{"compound": "ScNi₆C₂Te₂", "space_group": "Pm, monoclinic", "method": "PBEsol", "theoretical density [g cm⁻³]": 7.143, "mean NN distance [Å]": 2.019, "cell length a [Å]": 6.443, "b [Å]": 3.599, "c lattice constant [Å]": 7.034, "∠(a, c) of the conventional cell [deg]": 105.4}
{"compound": "Ni2Ge", "space_group": "Pnma", "method": "PBEsol", "theoretical density [g cm⁻³]": 9.183, "mean NN distance [Å]": 2.361, "cell length a [Å]": 5.039, "b [Å]": 3.794, "c lattice constant [Å]": 7.189, "mean bond length between the Ni site and its 13 nearest neighbours [Å]": 2.584}
{"compound": "simple cubic Si", "method": "PBEsol", "theoretical density [g cm⁻³]": 2.932, "mean NN distance [Å]": 2.515, "cell length a [Å]": 2.515, "mean bond length between the Si site and its 6 nearest neighbours [Å]": 2.515, "expt.": "Si (cubic, Fd-3m): density = 2.33 g/cm³ (298 K)"}
{"compound": "PbAl₂SnO₆ (lead aluminum tin oxide)", "space_group": "R32, rhombohedral", "method": "r2SCAN", "theoretical density [g cm⁻³]": 7.415, "mean NN distance [Å]": 1.976, "cell length a [Å]": 5.291, "c lattice constant [Å]": 13.19, "mean bond length between the Sn site and its 3 nearest neighbours [Å]": 2.036}
{"compound": "Al8P7Sb", "space_group": "R3m", "method": "PBE", "theoretical density [g cm⁻³]": 2.631, "mean NN distance [Å]": 2.397, "cell length a [Å]": 3.949, "c lattice constant [Å]": 77.72, "mean bond length between the Sb site and its 4 nearest neighbours [Å]": 2.593}
{"compound": "fcc Co", "method": "PBE", "remark": "doubtful", "theoretical density [g cm⁻³]": 9.446, "mean NN distance [Å]": 2.447, "cell length a [Å]": 3.460, "mean bond length between the Co site and its 12 nearest neighbours [Å]": 2.447, "expt.": "density = 8.8 g/cm³ (fcc, 298 K), a = 3.545 Å (fcc, bulk)"}
{"compound": "HgCl₂ (mercury chloride)", "space_group": "Cmce, orthorhombic", "method": "PBEsol", "theoretical density [g cm⁻³]": 5.163, "mean NN distance [Å]": 2.374, "cell length a [Å]": 4.424, "b [Å]": 6.487, "c lattice constant [Å]": 12.17, "mean bond length between the Hg site and its 7 nearest neighbours [Å]": 2.943, "expt.": "HgCl2 (Pnma): density = 5.4 g/cm³ (298 K)"}
{"compound": "Li₂TlBiCl₆ (lithium thallium bismuth chloride)", "space_group": "Fm-3m, cubic", "method": "PBEsol", "theoretical density [g cm⁻³]": 3.032, "mean NN distance [Å]": 2.958, "cell length a [Å]": 11.19, "mean bond length between the Li site and its 12 nearest neighbours [Å]": 3.959}